Formula  Symmetry  System  Method  Remark  Substitution energy E$_{sub}$ [eV]
tetragonal LaVO4  I41/amd  Sn substituting for V, 1 in 6  r2SCAN+rVV10  doubtful: it includes the strain energy of another functional's geometry  6.8
trigonal Hf$_3$TiAl$_2$C$_2$  P3m1  W dopant on a Ti site, 1 in every 4 substituted  PET-MAD-S 1.6 (machine-learned potential)  -  1.0
PtPdTe2Se2  Pm  P substituting for Te (next to 2 Pd and 1 Pt), 1 in 8  DFT (PBE)  -  0.5
TaNbP2  Imm2  S substituting for P (next to 4 Nb and 2 Ta), under +0.5% of biaxial strain in the (010) plane ({100} on the underlying tetragonal axes), 1 in 18  PET-OMat-S (machine-learned potential)  -  -0.1
GaN  -  Zn dopant on a Ga site, 1 in every 18 substituted  DFT (PBEsol)  -  2.5
Sn2S3Se  P3m1  Sb substituting for Se, 1 in 4  r2SCAN meta-GGA  doubtful: it includes the strain energy of another functional's geometry  1.9
Co2ZrSi2  I4/mmm  Sb substituting for Si, 1 in 10  DFT (PBEsol)  -  2.2
rhombohedral Al$_2$PAs  R3m  Cd dopant on an Al site (next to 3 As and 1 P), 1 in every 14 substituted  DFT (PBEsol)  -  1.7
tetragonal HfTaB$_2$  P4/mmm  Cl dopant on a B site (next to 4 Hf and 2 Ta), 1 in every 16 substituted  r2SCAN meta-GGA  doubtful  -1.0
Hf2ZrS2Se4  Cm  N substituting for Se (site 4 of 4), 1 in 12  PBE+D3(BJ)  -  0.7
cubic YScF$_6$  Fm$\bar{3}$m  Zr dopant on an Y site, 1 in every 4 substituted  DFT (PBE)  doubtful: it includes the strain energy of another functional's geometry  3.2
monoclinic GaAlO$_3$  Cm  Cl dopant on an O site (next to 1 Al and 2 Ga), 1 in every 18 substituted  PBE+D3(BJ)  doubtful: it includes the strain energy of another functional's geometry  5.3
Sn3GeSe8  P-3m1  Ga substituting for Sn (site 1 of 2), 1 in 9  PET-OMat-S+D3(BJ) (machine-learned potential)  -  0.3
6R-TaS$_2$  -  Br dopant on a S site (site 4 of 4), 1 in every 16 substituted  r2SCAN meta-GGA  doubtful: it includes the strain energy of another functional's geometry  -0.2
orthorhombic TaNb$_3$O$_8$  Cmmm  Cl dopant on an O site (site 2 of 3), 1 in every 16 substituted  SevenNet-0 (machine-learned potential)  -  2.4
InGa3P4  R3m  Te substituting for P (site 1 of 4), 1 in 16  DFT (PBEsol)  doubtful  1.3